Simulation summary

## gas-phase reaction SiH₂ClOH + H₂O → SiH₂(OH)₂ + HCl
ωB97M-V//ωB97X-D3(BJ) results
reaction enthalpy ΔH_r (298 K): -6.9 kJ mol⁻¹
Gibbs free energy of the products relative to the reactants at 100 °C and 1 bar: -1.6 kJ mol⁻¹
Gibbs free energy of the products relative to the reactants at 200 °C and 1 bar: -0.3 kJ mol⁻¹
Gibbs free energy of the products relative to the reactants at 300 °C and 1 bar: 0.9 kJ mol⁻¹
Gibbs free energy of the products relative to the reactants at 400 °C and 1 bar: 2.0 kJ mol⁻¹

## polar orthorhombic (Pca21) HfO2 with In on 6.25% of the cation sites and compensating vacancies on 1.56% of the O sites, (111) film at -2% biaxial strain, one quasi-random Hf30In2O63 cell, uniform polarization reversal with oxygen crossing the cation planes, through Pbcm
r2SCAN+rVV10 results
remark: not checked against measurements
polarization reversal barrier: 161.4 meV per formula unit
relative energy of the reversed state (initial state = 0, dopants not redistributed): 9.5 meV per formula unit
half the switched polarization along c: 67.0 μC/cm²
out-of-plane P_s: 40.0 μC/cm²

## gaseous Ru(O2CH)3, name: tris(formato)ruthenium
G0W0@ωB97X-D3(BJ)//ωB97X-D3(BJ) results
remark: not checked against measurements
binding energy of occupied level 13, counted from the highest, with levels of like energy grouped: 16.6 eV
binding energy of occupied level 14, counted from the highest, with levels of like energy grouped: 17.1 eV
binding energy of occupied level 15, counted from the highest, with levels of like energy grouped: 17.6 eV
binding energy of occupied level 16, counted from the highest, with levels of like energy grouped: 20.7 eV
binding energy of occupied level 17, counted from the highest, with levels of like energy grouped: 20.9 eV
binding energy of occupied level 18, counted from the highest, with levels of like energy grouped: 30.9 eV

## Si2Cl6 adsorbed on Co/Si-terminated CoSi(100) precovered with 20.5 Co per nm², 1.17 nm² cell
RPBE//rev-vdW-DF2 results
remark: the same calculation in rev-vdW-DF2 missed its lab check on clean surfaces; it may split as it lands; an adsorbed state may be short-lived; it binds differently on the clean surface
shift in adsorption energy vs. the clean surface (positive if weaker): 0.78 eV

## IGZO in P2/m, pair made of N replacing O and Li replacing Zn (NO–LiZn), with its cations ordered, on the O site with 2 Ga + 2 Zn neighbours at a mean 2.03 Å, net spin 2 μB at charge +2 and 1 μB at charge +1, in a metastable form at charge +1
r2SCAN + one-dimensional multiphonon theory with HSE06 coupling results
remark: one charge is never the lowest (negative U); from an extrapolated curve; near or past the s-wave limit, so it only shows fast capture; depends on where the coupling is taken; such values missed their lab check badly, and real capture can be far faster
direct multiphonon electron capture cross-section at room temperature, charge state +2: 1.1e-12 cm²

## bare monoclinic ZrO2(-111), F atom (bonded to H, and to Zr of the surface; donating an H bond to O) of intact adsorbed HF, coverage 0.75 per nm²
PBEsol ΔSCF on r2SCAN+rVV10 geometries results
remark: not checked against measurements; at best metastable, as a reacted form is lower
F 1s BE shift (reference: F attached to H in HF vapor): -3.36 eV

## Si vacancy near the interface of pseudomorphic Ge on Si(001), 2.1 Å into the Si from interface 1, at a site bonded to 4 Si
DFT-HSE06 results
remark: one site in one model; one charge is only metastable; the defect moves or rebonds away from this site; a nearby site is lower; a lower state of another sort isn't counted; this method missed its lab check; includes rebonding
vertical (Franck–Condon) transition level from charge state 0 to -1, above E_V of Ge: 0.02 eV
vertical (Franck–Condon) transition level from charge state -1 to 0, above E_V of Ge: -0.26 eV
configuration-coordinate difference ΔQ between the 0 and -1 charge states: 13.0 amu^½ Å

## amorphous In-Ga oxide (In:Ga = 2:1), O atom (bonded to 2 In and 2 Ga at 1.95 to 2.37 Å), defect-free, quenched sample 4
r2SCAN with semicore states results
remark: such values missed their lab check; a learned potential made the glass
¹⁷O C_Q: -2.24 MHz

## hydroxylated α-Al₂O₃(0001) slab carrying 15.3 bridging OH groups per square nanometer of surface, C atom (in a molecule with no bond to the surface; bonded to H, 2 C and Ru; one of 5 alike) of intact adsorbed (2,4-dimethylpentadienyl)(ethylcyclopentadienyl)ruthenium, coverage 0.73 per nm²
r2SCAN on r2SCAN+rVV10 geometries results
Bader charge on C in the ground state: -0.10 e
final-state Bader charge of C, including the core-hole charge: -1.22 e
increase in the adsorbate's Bader electron population with the core hole (an overestimate of the charge transfer): 0.06
peak-to-peak variation of the initial-state carbon 1s shift among like atoms: 0.31 eV

## a-In–Ga–Zn–O with cation ratio In:Ga:Zn = 1:2:1, O atom (bonded to 3 In and 1 Zn at 1.96 to 2.24 Å), defect-free, quenched sample 5
LAK on r2SCAN geometries results
remark: such values missed their lab check; a learned potential made the glass
¹⁷O C_Q: -1.88 MHz

## bare InN(0001)-2×2 surface with In adatoms, reaction Ga(C2H5)3(g) → Ga(C2H5)2* + C2H5* (dissociative adsorption; Ga(C2H5)2 goes to the In adatom and C2H5 to the In rest atom) at an adatom and the nearest rest atom (bare In and bare In), 1.30 nm² cell
RPBE//r2SCAN+rVV10 results
remark: not checked against measurements; its electronic state is in doubt
energy of adsorption before reaction, with negative values for bound states: 0.25 eV
energy of the product relative to the separated reactants: 0.17 eV

## OsAl in Pm3̄m, La diffusing by the vacancy mechanism, on Al's site, paired with a vacancy of Al
PBEsol on r2SCAN geometries results
remark: not checked against measurements; in the lowest pair an atom of Os has filled the Al vacancy and left its own site empty
solute–vacancy binding enthalpy at 0 K (positive when the pair is bound): 1.23 eV

## a Mo vacancy near the interface of amorphous SiO2 on monolayer MoS2, 3.1 Å into the monolayer MoS2 from interface 2, at a site bonded to 6 S, Fermi level at the VBM of monolayer MoS2, against bcc Mo
HISS results
remark: one site in one model; a hybrid's energy for a metal is a doubtful reference; not checked against measurements
E^f (q = -2): 10.29 eV

## gaseous InOF, name: fluorooxoindium
G0W0@ωB97X-D3(BJ)//ωB97X-D3(BJ) results
remark: not checked against measurements
binding energy of occupied level 2, counted from the highest, with levels of like energy grouped: 12.0 eV
binding energy of occupied level 3, counted from the highest, with levels of like energy grouped: 14.9 eV
binding energy of occupied level 4, counted from the highest, with levels of like energy grouped: 16.0 eV
binding energy of occupied level 5, counted from the highest, with levels of like energy grouped: 24.2 eV
binding energy of occupied level 6, counted from the highest, with levels of like energy grouped: 26.5 eV
binding energy of occupied level 7, counted from the highest, with levels of like energy grouped: 28.3 eV

## Pt on Si's site near the interface of SiO2 on Si0.75Ge0.25(001) strained to Si, 3.4 Å into the Si0.75Ge0.25 from interface 1
DFT-HSE06 results
remark: one site in one model
E(0/-1) − E_V, with E_V of Si₀.₇₅Ge₀.₂₅: 0.57 eV

## oxygen vacancy with incorporated fluorine near the interface between amorphous Al₂O₃ and the amorphous SiO₂ beneath it, 2.6 Å into the amorphous Al2O3 from interface 1
HISS results
remark: one site in one model; shallow levels aren't counted; includes a wider rearrangement of the stack
stable charge state at the VBM of amorphous Al₂O₃: 1 e
stable defect charge for the Fermi level at the bottom of the conduction band of amorphous Al₂O₃: -1 e